Simulation summary

alpha-quartz silica, (Al_Si + B_Si) complex, charge -1, spin 1/2, about C1 symmetry, nucleus: O with 1 B at 1.44 Å and 1 Si at 1.60 Å, 2.3 Å from the atom with the most spin
functional: DFT-HSE06
remark: HSE06, which gave the structure, may spread the hole too far
spin-up minus spin-down p occupation in the atom's PAW sphere: 0.067 electrons

β-silicon nitride, (Si_N + Oᵢ) complex, charge 0, spin 1/2, on the N site with 3 Si at a mean 1.74 Å, about C1 symmetry, nucleus: N with 3 Si at 1.72 to 1.75 Å, 3.33 Å from the atom with the most spin
functional: DFT-HSE06
remark: this charge is never the stable one
spin-up minus spin-down p occupation in the atom's PAW sphere: 0.013 electrons

monoclinic HZO in Pc, Ga_Hf defect, polar orthorhombic phase, Hf and Zr in alternate (001) planes, charge +1, spin 1, about C1 symmetry, nucleus: O with 1 Hf at 2.05 Å and 2 Zr at 2.05 to 2.17 Å, 2.77 Å from the atom with the most spin
functional: DFT-HSE06
remark: a lower, rearranged state exists
spin-up minus spin-down p occupation in the atom's PAW sphere: 0.030 electrons

HfO2 in Pca21, N on O's site, charge 0, spin 1/2, on the O site with 3 Hf at a mean 2.10 Å, about C1 symmetry, nucleus: O with 4 Hf at 2.12 to 2.26 Å, 2.8 Å from the atom with the most spin
functional: DFT-HSE06
remark: the electron may be partly the host's own
spin-up minus spin-down p occupation in the atom's PAW sphere: 0.019 electrons

BN in F-43m, vacancy of B, charge -1, spin 1, about Cs symmetry, nucleus: N with 3 B at 1.51 to 1.52 Å, with the most spin, mean of 2 alike
functional: DFT-HSE06
spin-up minus spin-down p occupation in the atom's PAW sphere: 0.440 electrons

monoclinic zirconia, As_Zr defect, charge -2, spin 1/2, about C1 symmetry, nucleus: O with 1 As at 1.85 Å and 2 Zr at 2.04 to 2.19 Å, 1.85 Å from the atom with the most spin
functional: DFT-HSE06
remark: this charge is never the stable one
spin-up minus spin-down p occupation in the atom's PAW sphere: 0.033 electrons

wurtzite ZnO in P63mc, Cu on Zn's site next to a vacancy of Zn, charge +1, spin 2, about C1 symmetry, nucleus: O with 1 Cu at 1.94 Å and 3 Zn at 1.94 to 2.01 Å, 1.94 Å from the atom with the most spin
functional: DFT-HSE06
remark: the ground state is unsure; sensitive to the k-mesh
spin-up minus spin-down p occupation in the atom's PAW sphere: 0.067 electrons

alpha-quartz GeO2 in P3121, vacancy of O, charge +1, spin 1/2, about C1 symmetry, nucleus: O with 2 Ge at 1.74 to 1.77 Å, 1.77 Å from the atom with the most spin, the lower in isotropic coupling's size of 2 such
functional: DFT-HSE06
remark: this charge is never the stable one
spin-up minus spin-down p occupation in the atom's PAW sphere: 0.107 electrons